Simulation summary

crystal; space group; system; method; remark; result
In2RhS4; Imma; -; PBEsol; -; N(E) within ~0.4 eV of EF 0.247 states/eV per atom
Sc3Sb2S(10-10) slab; P-3m1; 13.6 Å film; optB88-vdW; -; N(E) within ~0.2 eV of EF 0.495 states/eV per atom
Sb6S4Te5; C2/m; -; PET-MAD-S 1.6+D3(BJ) (machine-learned potential); -; "modulus of rigidity (Hill average) 16.68 GPa; VRH Young's modulus 42.53 GPa; Poisson's ratio (Hill) 0.275"
CuIrSc2; Fm-3m; Sc_Ir^{0}, 32-atom cell, from the pure elements; HSE06; doubtful: it includes the strain energy of another functional's geometry; defect formation energy 3.9 eV
MoTa2O6(001) slab; P42/mnm; 12.8 Å film; vdW-DF-cx; doubtful: it includes the strain energy of another functional's geometry; surface energy 2.5 J/m²
BiAuCaSe3; P21/m; -; PBEsol; -; volume per atom 25 Å^3/atom
La4N2SSe2(010) slab; C2/m; 6.0 Å film; PBEsol; -; E_vac − E_CBM 3.2 eV
Sc2MgB6(10-10) slab; P6/mmm; 4.7 Å film; mBEEF; doubtful: it includes the strain energy of another functional's geometry; surface energy 3.0 J/m²
WNbTe4; P-3m1; Bi_W, 1 in 6; r2SCAN-L; -; N(E) within ~0.4 eV of EF 0.586 states/eV per atom
VMo3S7Te; Pm; Br_S (site 7 of 7), 1 in 14; SG4; -; N(E) within ~0.4 eV of EF 0.242 states/eV per atom
MnTi4Se8; R-3m; Pb_Ti (site 2 of 2), 1 in 16; SevenNet-0 (machine-learned potential); -; substitution energy E_sub 2.9 eV
EuIn4; C2/m; (110) surface, 8.8 Å film; HSE06; -; work function φ 3.6 eV
Pt4SrGe12; Im-3; Ga_Ge, 1 in 24; r2SCAN+SOC; -; N(E) within ~0.4 eV of EF 0.455 states/eV per atom
Bi4BaO6Cl2; I4/mmm; V_O^{0} (next to 4 Bi), 26-atom cell, from the pure elements; r2SCAN+D3(BJ); -; defect formation energy 4.0 eV
TiTa2C3; Pmmm; N_C (site 2 of 4), 16.7% N; LDA; -; N(E) within ~0.4 eV of EF 0.340 states/eV per atom
Cd4Mg2S3Se3; P3m1; Se_i^{0}, 36-atom cell, from the pure elements; SevenNet-0 (machine-learned potential); -; defect formation energy 1.4 eV